Simulation summary

* gas-phase reaction ScCl2(NEt2) → ScCl2 + NEt2: a collision-limit estimate on ωB97M(2)//PBE0-D3(BJ) (remark: not checked against measurements) maximum possible log10 k∞ at 200 °C, k∞ in s⁻¹ -22.5, maximum possible log10 k∞ at 300 °C, k∞ in s⁻¹ -15.2, maximum possible log10 k∞ at 400 °C, k∞ in s⁻¹ -10.1
* the gas-phase reaction Ta(iBu)F4 → TaF4 + iBu: a collision-limit estimate on ωB97M(2)//PBE0-D3(BJ) (remark: not checked against measurements) maximum possible log10 k∞ at 200 °C, k∞ in s⁻¹ -12.1, maximum possible log10 k∞ at 300 °C, k∞ in s⁻¹ -6.5, maximum possible log10 k∞ at 400 °C, k∞ in s⁻¹ -2.6
* the gas-phase reaction Nb(NEt2)5 → Nb(NEt2)4 + NEt2: a collision-limit estimate on r²SCAN-D4//PBE0-D3(BJ) (remark: not checked against measurements) maximum possible log10 k∞ at 200 °C, k∞ in s⁻¹ 2.0, maximum possible log10 k∞ at 300 °C, k∞ in s⁻¹ 5.5, maximum possible log10 k∞ at 400 °C, k∞ in s⁻¹ 7.9
* the gas-phase reaction CrO2(OtBu)2 → CrO2(OtBu) + OtBu: a collision-limit estimate on ωB97M-V//PBE0-D3(BJ) (remark: not checked against measurements; unsure, as CCSD(T) disagrees) maximum possible log10 k∞ at 200 °C, k∞ in s⁻¹ -9.7, maximum possible log10 k∞ at 300 °C, k∞ in s⁻¹ -4.3, maximum possible log10 k∞ at 400 °C, k∞ in s⁻¹ -0.5